DFT results

1. [Ru(C₃H₄N₂)(H₂O)₅]³⁺(aq), octahedral, doublet, ligand bound by 1 ring N, protonated at ring N; ligand, in any protonation state: imidazole: ωB97M-V/SMD//B3LYP-D4 with 12 explicit outer waters total intrinsic atomic orbital charge on the outer waters 0.78 e
2. [Ir(NH₃)(H₂O)₅]³⁺(aq), singlet octahedral complex: ωB97M-V/SMD//B3LYP-D4 with 12 explicit outer waters total intrinsic atomic orbital charge on the outer waters 0.88 e
3. aqueous [Pt(C2H8N2)(H2O)2]²⁺, square planar, singlet, ligand bound by 2 amine N; ligand, in any protonation state: ethylenediamine: ωB97M-V/SMD//B3LYP-D4 with 12 explicit outer waters total intrinsic atomic orbital charge on the outer waters 0.42 e
4. [ZnCl(OH)(H₂O)₂] in aqueous solution, four-coordinate tetrahedral, total spin 0: ωB97M-V/SMD//B3LYP-D4 with 12 explicit outer waters total intrinsic atomic orbital charge on the outer waters 0.08 e
5. [Ru(HO₂)(OH)(H₂O)₄]+ (solvent: water), octahedral, doublet, ligand bound by 1 O, protonated at O; ligand, in any protonation state: peroxide: ωB97M-V/SMD//B3LYP-D4 with 12 explicit outer waters total intrinsic atomic orbital charge on the outer waters 0.32 e
6. [BaCl(OH)(H₂O)₇] in aqueous solution, tricapped trigonal prismatic, singlet: ωB97M-V/SMD//B3LYP-D4 with 12 explicit outer waters (remark: a species often fell apart among outer waters) total intrinsic atomic orbital charge on the outer waters 0.12 e
7. [Co(NO₃)(OH)(H₂O)₄] in aqueous solution, octahedral, quartet, ligand bound by 1 O; ligand, in any protonation state: nitrate: ωB97M-V/SMD//B3LYP-D4 with 12 explicit outer waters total intrinsic atomic orbital charge on the outer waters -0.04 e
8. [AsO₂(HO₂)₂]− in water, tetrahedral, singlet, ligand bound by 2 O, protonated at O ×2; ligand, in any protonation state: peroxide: ωB97M-V/SMD//B3LYP-D4 with 12 explicit outer waters total intrinsic atomic orbital charge on the outer waters -0.16 e
9. [Cu(NO₂)(H₂O)₃] in aqueous solution, roughly tetrahedral, singlet, ligand bound by 1 N; ligand, in any protonation state: nitrite: ωB97M-V/SMD//B3LYP-D4 with 12 explicit outer waters total intrinsic atomic orbital charge on the outer waters 0.04 e
10. [Hg(C₂H₃N₃)(OH)(H₂O)₂]+ (solvent: water), seesaw, singlet, ligand bound by 1 ring N, protonated at ring N; ligand, in any protonation state: 1,2,4-triazole: ωB97M-V/SMD//B3LYP-D4 with 12 explicit outer waters total intrinsic atomic orbital charge on the outer waters 0.17 e
11. Sn(C₃H₄N₂)(H₂O)₃²⁺ (aq), seesaw, singlet, ligand bound by 1 ring N, protonated at ring N; ligand, in any protonation state: imidazole: ωB97M-V/SMD//B3LYP-D4 with 12 explicit outer waters total intrinsic atomic orbital charge on the outer waters 0.40 e
12. [Ti(NH₃)(OH)₄] in aqueous solution, trigonal-bipyramidal coordination, total spin 0: ωB97M-V/SMD//B3LYP-D4 with 12 explicit outer waters total intrinsic atomic orbital charge on the outer waters -0.01 e
13. complex ion [Ce(NH₃)(H₂O)₈]⁴⁺ dissolved in water, tricapped trigonal prismatic, singlet: ωB97M-V/SMD//B3LYP-D4 with 12 explicit outer waters total intrinsic atomic orbital charge on the outer waters 1.05 e
14. [MoCl₄(H₂O)₂] in aqueous solution, octahedral triplet, two unpaired electrons: ωB97M-V/SMD//B3LYP-D4 with 12 explicit outer waters total intrinsic atomic orbital charge on the outer waters 0.38 e
15. aqueous [Ga(C4H2O4)(H2O)4]⁺, octahedral, singlet, ligand bound by 2 carboxyl O; ligand, in any protonation state: maleate: ωB97M-V/SMD//B3LYP-D4 with 12 explicit outer waters total intrinsic atomic orbital charge on the outer waters 0.52 e
16. aqueous [TaO(C6H4O2)(OH)2(H2O)]⁻, octahedral, singlet, ligand bound by 2 phenolic O; ligand, in any protonation state: catecholate: ωB97M-V/SMD//B3LYP-D4 with 12 explicit outer waters total intrinsic atomic orbital charge on the outer waters -0.13 e
17. Ga(CH₃O₃S)(H₂O)₅²⁺ (aq), octahedral, singlet, ligand bound by 1 sulfuryl O; ligand, in any protonation state: methanesulfonate: ωB97M-V/SMD//B3LYP-D4 with 12 explicit outer waters total intrinsic atomic orbital charge on the outer waters 0.79 e
18. [In(C₄H₁₃N₃)(H₂O)₃]³⁺(aq), octahedral, singlet, ligand bound by 3 amine N; ligand, in any protonation state: diethylenetriamine: ωB97M-V/SMD//B3LYP-D4 with 12 explicit outer waters total intrinsic atomic orbital charge on the outer waters 0.58 e
19. TiF(OH)(H₂O)₄²⁺ (aq), singlet octahedral complex: ωB97M-V/SMD//B3LYP-D4 with 12 explicit outer waters (remark: a structure keeps a stray imaginary mode) total intrinsic atomic orbital charge on the outer waters 0.84 e
20. [CoF₂(OH)(H₂O)₃] in aqueous solution, singlet octahedral complex: ωB97M-V/SMD//B3LYP-D4 with 12 explicit outer waters total intrinsic atomic orbital charge on the outer waters 0.08 e
21. aqueous [YF2(OH)(H2O)5], square antiprismatic, singlet: ωB97M-V/SMD//B3LYP-D4 with 12 explicit outer waters total intrinsic atomic orbital charge on the outer waters -0.03 e
22. [FeCl(OH)(H₂O)₄] in aqueous solution, octahedron, 2S+1 = 5: ωB97M-V/SMD//B3LYP-D4 with 12 explicit outer waters total intrinsic atomic orbital charge on the outer waters 0.00 e
23. [Si(C₆H₄O₂)₂(OH)₂]²⁻ dianion in the aqueous phase, octahedral, singlet, ligand bound by 4 phenolic O; ligand, in any protonation state: catecholate: ωB97M-V/SMD//B3LYP-D4 with 12 explicit outer waters total intrinsic atomic orbital charge on the outer waters -0.59 e
24. [Zr(C₁₀H₁₂N₂O₈)(H₂O)₂] in aqueous solution, dodecahedral, singlet, ligand bound by 2 amine N and 4 carboxyl O; ligand, in any protonation state: ethylenediaminetetraacetate: ωB97M-V/SMD//B3LYP-D4 with 12 explicit outer waters total intrinsic atomic orbital charge on the outer waters -0.11 e